Q: What does HSE06 + one-dimensional multiphonon theory give for Pt on Ga's site in wurtzite GaN (space group P63mc) (net spin 2 μB at charge +1 and 3 μB at charge 0) (remark: other routes probably dominate; such values missed their lab check badly, and real capture can be far faster)?
A: The direct multiphonon capture cross-section at 300 K (electron capture at charge +1) is 3.3e-23 cm², the direct multiphonon capture cross-section at 150 K (electron capture at charge +1) is 3.9e-24 cm², the direct multiphonon capture cross-section at 450 K (electron capture at charge +1) is 4.1e-22 cm², the direct multiphonon capture coefficient at 300 K (electron capture at charge +1) is 8.7e-16 cm³/s and the activation energy of the capture cross-section near 300 K (electron capture at charge +1) is 0.13 eV.

Task: estimate the RPBE//r²SCAN+rVV10 result for the reaction N-MoF5* + NH3 → N-MoF4(NH2)* + HF (co-reactant's ligand exchange; following N-H* + MoF6 → N-MoF5* + HF; the grafted Mo is bonded to one N of the surface; one surface proton has also moved) on β-Si3N4(0001) with mixed NH2 (6.0 per nm²) and NH (6.0 per nm²) termination (cell cross-section 1.50 nm² parallel to the surface) (remark: not checked against measurements).
Answer: adsorption energy before reaction (negative if bound) 0.04 eV, reaction energy (from the separated reactants to the separated products) 0.80 eV, reaction energy (from the separated reactants to the separated products, at the best site found) 0.88 eV, reaction energy (from the separated reactants to the adsorbed products, before desorption) 0.59 eV and desorption energy of the gaseous product 0.21 eV

Task: estimate the optB88-vdW//r²SCAN+rVV10 result for the reaction O-H* + SiHCl3 → O-SiCl3* + H2 on amorphous Al2O3 with 7.2 OH/nm² (cell footprint 1.11 nm²) (remark: not checked against measurements; one patch of a glass that a learned potential made; other bonds change too; the slab has a lower form).
Answer: reaction energy (from the separated reactants to the adsorbed products) -1.44 eV, reaction energy (from the separated reactants to the separated products) -1.40 eV and desorption energy of the gaseous product 0.04 eV

Q: What does r²SCAN+rVV10 give for a lone Mo adatom on a double pseudomorphic W layer supported on Mo(110) (remark: the added element's arrangement is assumed)?
A: The distance to the nearest W atom (at the easiest hop's saddle) is 2.38 Å, the height above the clean surface's outermost atom (at the easiest hop's saddle) is 1.89 Å, the Bader charge (at the easiest hop's saddle) is -0.02 e and the magnitude of its Hirshfeld spin moment (at the easiest hop's saddle) is 0.00 μB.

Task: estimate the r²SCAN+rVV10 result for the etch step (*O)3SiF + CF2(g) → (*O)2SiF-CF2-*O (CF2 inserting into the Si-O back bond) on amorphous SiO2 with a surface OH density of 4.1 nm⁻² (at a site with one Si that starts bonded to F at 1.56, O at 1.61, O at 1.62 and O at 1.63 Å, whose 1.61 Å bond breaks, 1.45 nm² cell) (remark: one patch of a glass that a learned potential made; one site of one small amorphous model; the surface is metastable, as it has a lower form; so low a frequency is only rough).
Answer: lower bound on the transition state's imaginary frequency 55 cm-1

Q: What does r²SCAN+rVV10 give for rutile TiO2 with 1 Lu for Ti and 1 Ta for Ti in 8 formula units (lowest arrangement found, stress-free, space group Cm) (remark: not checked against measurements)?
A: The effective coordination number of Lu is 6, the largest displacement of Lu from its ideal site is 0.01 Å, the mean bond length of Ta is 1.980 Å, the shortest bond of Ta is 1.950 Å, the effective coordination number of Ta is 5.9 and the largest displacement of Ta from its ideal site is 0.07 Å.

Task: estimate the r²SCAN+rVV10 result for tetragonal (P42/nmc) HfO2 with Al on 12.5% of the cation sites and compensating vacancies on 3.12% of the O sites, with the dopants filling adjacent cation planes in turn, normal to the polar phase's b axis (stress-free, Hf28Al4O62 cell) (remark: not checked against measurements; the tetragonal cell is distorted, and is tetragonal only on average).
Answer: Hill bulk modulus 220 GPa and Hill shear modulus 62 GPa

Task: estimate the DFT-HSE06 result for oxygen interstitial (O_i) in amorphous Ga-Zn oxide with Ga:Zn = 2:1 (at a site where it rests at charge 0 as a peroxide ion, with O bonded to Ga at 1.86 Å, Ga at 1.92 Å, and O bonded to Ga at 2.04 Å, Zn at 2.11 Å, Fermi level at the conduction band minimum, against ½O2) (remark: a learned potential made the glass; not checked against measurements, and a related check on crystals missed; one site in one model).
Answer: formation energy (charge 0) 1.17 eV and formation energy (charge -2) -2.41 eV

Task: estimate the HSE06 on r²SCAN geometries result for an O atom (bonded to 3 In and 1 Zn; 2.85 Å from the defect) at an O vacancy (charge 0; the missing O was bonded to 2 In and 2 Zn; nearest metals In at 2.1 Å, In at 2.1 Å, Zn at 2.5 Å, Zn at 2.6 Å and Ga at 3.7 Å) in low-density a-InGaZnO4 model with ρ = 5.24 g·cm⁻³ (remark: such values missed their lab check; a learned potential made the glass; includes a lasting rearrangement of the glass).
Answer: quadrupole coupling C_Q of ¹⁷O -2.07 MHz

Task: estimate the DFT-HSE06 result for B on Si's site next to interstitial Ni in diamond cubic Si (space group Fd-3m) (in its lowest form at each charge).
Answer: change in formation energy at a hydrostatic volume change of -1.5% (charge 0) -114 meV, change in formation energy at a hydrostatic volume change of +1.5% (charge 0) 108 meV, change in formation energy at -2% biaxial strain in the (001) plane in the most favourable orientation (charge 0) -250 meV, change in formation energy at +2% biaxial strain in the (001) plane in the most favourable orientation (charge 0) 127 meV, change in formation energy at -1% strain under uniaxial stress along [110] in the most favourable orientation (charge 0) -57 meV and change in formation energy at +1% strain under uniaxial stress along [110] in the most favourable orientation (charge 0) 22 meV

Task: estimate the DFT-PBEsol result for the band of the wag of SH2 bonded to Zn (the lower in wavenumber of 2 such; 3 modes per cell) on H2S/zb-ZnS(110) (one molecule per top-layer Zn, 1/3 dissociated into SH and H) (cell covering 1.2 square nanometres) (remark: not checked against measurements; rough, from few k-points).
Answer: infrared intensity (per cell, summed over both in-plane directions) 43 km/mol

Q: What does one-shot HSE06 on r²SCAN+rVV10 orbitals and geometries give for a free-standing (011) film of 8 cation layers cut from monoclinic (P21/c) Hf0.5Zr0.5O2 (Hf and Zr in alternate planes, 1×2 cell, bare) (remark: not checked against measurements; the k-mesh can miss a band edge)?
A: The electron affinity (from the bulk band edge, mean of both faces) is 1.60 eV.

Task: estimate the PBEsol + Landauer transport result for the asymmetric 46.4° grain boundary (12 -11 5)/(16 -3 -5) (Σ29) in bcc W (remark: the same calculation in r2SCAN missed its lab check).
Answer: specific resistance 1.42 fΩ m², mean electron reflection probability (incident from the (12 -11 5) grain) 56.1 %, mean electron reflection probability (incident from the (16 -3 -5) grain) 57.8 % and Landauer conductance per area 0.4003 ×10¹⁵ S/m²

Q: What does HSE06 + Boltzmann transport with a constant mean free path give for CuTlSe2 (space group No. 122) (at the r2SCAN equilibrium geometry) (remark: not checked against measurements; its Fermi surface is small, so slight doping could change this greatly; it has a gap, or nearly one, in some functional, so may be no metal)?
A: The transverse orbital magnetoresistance Δρ/ρ (averaged over three axes, with field times mean free path at 100 T nm) is 9.8 %, the transverse orbital magnetoresistance Δρ/ρ (averaged over three axes, with field times mean free path at 1000 T nm) is 500 %, the longitudinal orbital magnetoresistance Δρ/ρ (averaged over three axes, with field times mean free path at 100 T nm) is 0.94 % and the longitudinal orbital magnetoresistance Δρ/ρ (averaged over three axes, with field times mean free path at 1000 T nm) is 7.3 %.

Q: What does rev-vdW-DF2//r²SCAN+rVV10 give for (1-ethyl-1,4-cyclohexadiene)(ethylbenzene)ruthenium adsorbed on a full inhibitor layer of acetic acid (bound by AcOH → C2H3O2* + ½ H2; 7.6 per nm²), less one molecule per cell, on bare Ru(0001) slab (cell footprint 1.57 nm²) (remark: not checked against measurements)?
A: The molecular adsorption energy (negative if bound) is -0.52 eV.

Q: What does DFT-HSE06 give for the (H_i–Ge_Si) defect complex in 4H-carborundum (4H polytype, charge 0, spin 1/2, on the quasi-cubic site of Si, about Cs symmetry, nucleus: Si with 4 C at 1.88 to 1.89 Å, 3.95 Å from the atom with the most spin) (remark: this charge is never the stable one; the isotropic part lacks core polarization)?
A: The principal ²⁹Si hyperfine value (smallest in size) is -21.6 MHz, the principal ²⁹Si hyperfine value (middle in size) is -21.8 MHz and the principal ²⁹Si hyperfine value (largest in size) is -32.9 MHz.

Q: What does DFT-r2SCAN give for an O atom (bonded to 2 Ga and 2 Zn; 3.96 Å from the defect) at an O vacancy holding one H (charge -1; as H on metal; the missing O was bonded to 1 In, 1 Ga and 2 Zn; nearest metals Zn at 1.4 Å, Ga at 1.6 Å, Zn at 2.3 Å, In at 2.4 Å and Ga at 3.4 Å) in In-Ga-Zn oxide (amorphous, 1:3:2 metal atomic ratio) (remark: not checked against measurements; a learned potential made the glass; it may ionize in a larger cell; metals trap two of the electrons, and in HSE06 such forms are almost never as stable as charge +1; without the cell's charged background, about 0.2 eV higher per unit of positive charge; with the core hole its sign may differ)?
A: The initial-state O 1s binding-energy shift (relative to its element's mean in the defect-free film) is -0.01 eV and the initial-state O 1s binding-energy shift (relative to the same atom without the defect) is 0.08 eV.

Q: What does DFT-HSE06 give for interstitial H near the interface of SiO2 on Si(111) (9.0 Å into the Si from interface 2, bonded to 2 Si at charge +1, bonded to 1 Si at charge -1) (remark: one site in one model)?
A: The net spin moment (charge state -1) is 0.00 μB, the length of the H atom's shortest bond, to Si (charge state -1) is 1.699 Å and the intrinsic atomic orbital (IAO) charge of the H atom (charge state -1) is -0.25 e.

Task: estimate the LAK on r²SCAN geometries result for a Ga atom (bonded to 4 O; 3.00 Å from the defect) at interstitial H (charge +1; as a hydroxyl; nearest metals Zn at 2.4 Å, Zn at 2.6 Å, Zn at 2.6 Å, Zn at 3.0 Å and Ga at 3.0 Å) in amorphous Ga-Zn oxide (Ga:Zn = 1:5) (remark: such values missed their lab check; a learned potential made the glass).
Answer: quadrupole coupling C_Q of ⁷¹Ga -22.5 MHz

Task: estimate the r²SCAN ΔSCF on r²SCAN+rVV10 geometries result for a C atom (bonded to H and 2 C; one of 5 alike) of intact adsorbed SiPh(OMe)3 on hydroxylated monoclinic HfO2(-111), with 2.3 terminal OH and 2.3 bridging OH per nm² (coverage 0.76 per nm²) (remark: its lab check passed, but had no case like this).
Answer: core-level C 1s binding energy (from the vacuum level of the adsorbate-free surface, calibrated to one measured line) 289.38 eV

Q: What does DFT-HSE06 give for wurtzite GaN with Nd on 4.17% of the cation sites (stress-free, one quasi-random Ga46Nd2N48 cell, single domain) (remark: not checked against measurements)?
A: The piezoelectric constant e33 is 0.84 C/m², the piezoelectric constant e31 is -0.43 C/m², the piezoelectric constant e15 is -0.32 C/m² and the piezoelectric constant e31,f of a clamped film is -0.66 C/m².

Q: What does DD-PBE0 give for interstitial molecular O2 in amorphous indium zinc oxide (In:Zn = 1:1) (site beside a cavity, triplet O2 when q = 0, no metal–O bond at either end) (remark: a learned potential made the glass; not checked against measurements, and a related check on crystals missed; one site in one model)?
A: The transition level below conduction band (0/-2) is 0.52 eV, the transition level below conduction band (0/-1) is 0.77 eV and the transition level below conduction band (-1/-2) is 0.28 eV.

Q: What does HSE06//r²SCAN+rVV10 give for Ge(111), with one H on each top Ge atom, after replacing 0.8 H per nm² by I (1.25 nm² cell) (remark: r2SCAN+rVV10 missed its lab check on level shifts)?
A: The highest occupied level of the slab (relative to vacuum) is -4.97 eV and the lowest unoccupied level of the slab (relative to vacuum) is -3.80 eV.

Q: What does RPBE give for H at the coincidence interface of Cu(111) with Ta-terminated trigonal Ta2N(0001) (one solute atom per 0.72 nm², matched at 13:9 surface cells, rotated by 13.9°, Ta2N strained by -1.2% and -1.2%) (remark: not checked against measurements; an idealized interface, with no sites tried inside the Ta2N)?
A: The segregation energy from an interstitial site in bulk Cu (negative if bound) (most stable site) is -0.50 eV.

Q: What does PBEsol on r²SCAN+rVV10 geometries give for a wurtzite Al0.75Sc0.25N(0001) film sandwiched between Zr-terminated ZrN(111) electrodes under short-circuit conditions (8 cation layers thick, ordered alloy with minority cations in zigzag chains, rock-salt ZrN strained to match the film, abrupt interfaces, single domain) (remark: the same calculation in HSE06 missed its lab check; a band edge is near the Fermi level in r2SCAN+rVV10, so carriers may spill into the film)?
A: The electron barrier (interface that the polarization points away from) is 0.17 eV, the electron barrier (interface that the polarization points toward) is 1.21 eV, the hole barrier (interface that the polarization points away from) is 3.52 eV and the hole barrier (interface that the polarization points toward) is 2.48 eV.

Task: estimate the DFT (LDA) result for In-doped anatase TiO2 with 2 In substituting for Ti and 1 oxygen vacancy per 8 formula units (minimum-energy configuration among those examined, no residual stress, sp. gr. P1, anatase parent-cell axes (a ≤ b), monodomain at constant strain and 0 K) (remark: the same calculation in r2SCAN+rVV10 missed its lab check; the anatase cell is probably only metastable; the anatase cell is partly reconstructed).
Answer: mean static permittivity 19.1, static permittivity along a 15.1, static permittivity along b 21.9 and static permittivity along c 20.1

Q: What does RPBE//rev-vdW-DF2 give for cleavage of oxygen from surface-bound CH3CCHC(CH2)O, with CH3CCHCCH2 and O both staying adsorbed, on NiSi2(111) terminated by silicon (remark: not checked against measurements)?
A: The reaction energy (each species adsorbed separately) is 0.01 eV.

Q: What does LAK on r²SCAN geometries give for an O atom (bonded to 2 In and 1 Zn; to 2 In and 2 Zn without the defect; 2.25 Å from the defect) at interstitial H (charge -1; as H on metal; nearest metals Zn at 1.7 Å, In at 1.8 Å, Zn at 2.6 Å, Ga at 3.2 Å and Zn at 3.2 Å) in amorphous In-Ga-Zn oxide (In:Ga:Zn = 1:1:4) (remark: such values missed their lab check; a learned potential made the glass; usually not the lowest form at this charge; the sign means little, as η is near 1)?
A: The quadrupole coupling C_Q of ¹⁷O is 4.11 MHz.

Task: estimate the r²SCAN-D4//ωB97X-D3(BJ) result for the gas-phase DEA reaction CHF2I + e⁻ → CHF2 + I⁻ (remark: not checked against measurements).
Answer: thermochemical threshold energy at 0 K -0.86 eV

Task: estimate the ωB97M-V//ωB97X-D3(BJ) result for the unimolecular decomposition RuCl(NH2)⁻ → Cl + Ru(NH2)⁻ in vacuum (remark: not checked against measurements; a ground state's spin is unsure; spin-contaminated).
Answer: dissociation energy at 0 K 5.25 eV

Q: What does r²SCAN+rVV10 give for bis(ethylcyclopentadienyl)ruthenium adsorbed on a full inhibitor layer of ethanol (bound by EtOH + OH* → C2H5O* + H2O; 4.5 per nm²) on hydroxylated monoclinic ZrO2(-111), with 4.5 bridging OH per nm² (1.33 nm² cell)?
A: The shortest distance from the molecule's H to an inhibitor's H is 2.09 Å, the height of the precursor's Ru above the undisturbed layer's top heavy atom is 2.0 Å and the net Bader charge of the adsorbed molecule is 0.01 e.

Q: What does r²SCAN+rVV10//rev-vdW-DF2 give for F–Si bond scission of SiF* to F* + Si* over Ir(111) (remark: the same calculation in rev-vdW-DF2 missed its lab check)?
A: The activation barrier from the adsorbed reactant is 2.27 eV.